When triclinic La4Cu6MnS10 in P-1 is calculated with r²SCAN, the percent change of axes for 1 percent of volume (a) is 0.49, the percent change of axes for 1 percent of volume (b) is 0.21 and the percent change of axes for 1 percent of volume (c) is 0.30.

We ran r²SCAN on rhombohedral Ba6SrZr(BO3)6 in R-3 and found that its percent change of axes for 1 percent of volume (a) is 0.42 and its percent change of axes for 1 percent of volume (c) is 0.16.

When t-selenium is calculated with r²SCAN+rVV10, the percent change of axes for 1 percent of volume (a) is 0.54 and the percent change of axes for 1 percent of volume (c) is -0.09.

We ran r²SCAN+rVV10 on SnGeTe2 in Pm and found that its percent change of axes for 1 percent of volume (a) is 0.48, its percent change of axes for 1 percent of volume (b) is 0.19 and its percent change of axes for 1 percent of volume (c) is 0.35.